SCAN run on NiPdGe (space group P4/nmm) (remark: doubtful) finished: electronic density of states near the Fermi level (within about 0.2 eV) = 0.143 states/eV per atom
PBE+U run on Ba3SrV2O9 (space group P63/mmc) finished: volume per atom = 15.7 A^3/atom
GFN1-xTB (tight binding) run on 6H-SiC, +0.5% biaxial strain in the (0001) plane finished: average electron effective mass = 0.61 m_e [measured: unstrained SiC (6H, P63mc): electron mass = 0.61 m_e]
HSE06@PBE run on ordered AlP0.5As0.5 (space group R3m), +1.5% biaxial strain in the (0001) plane finished: calculated band gap = 2.10 eV
AM05 run on half-Heusler PdMnSb, spins alternating (001) planes finished: electronic density of states near the Fermi level (within about 0.4 eV) = 0.457 states/eV per atom, maximum atom-resolved spin moment = 4.221 μ_B [measured: PdMnSb (half-Heusler, F-43m): ordered moment = 3.95 μB (for Mn, spin moment only, XMCD sum rules)]
PBE run on YPbPS (space group P4/mmm), -1.5% biaxial strain in the (001) plane (remark: doubtful) finished: electronic density of states near the Fermi level (within about 0.2 eV) = 0.046 states/eV per atom
PET-MAD-S 1.6+D3(BJ) (machine-learned potential) run on Al2Se2ClBr (space group Pmm2) finished: compression modulus = 32 GPa
PBEsol run on MgZnO2 (space group Pmc21), +2% uniaxial strain along [100] finished: cell parameter a = 3.336 Å, b-axis lattice constant = 5.562 Å, length of lattice vector c = 5.123 Å, volumetric mass density = 4.252 g cm⁻³, average nearest-neighbour interatomic distance = 1.972 Å, minimum first-shell coordination distance d_min of O = 1.969 Å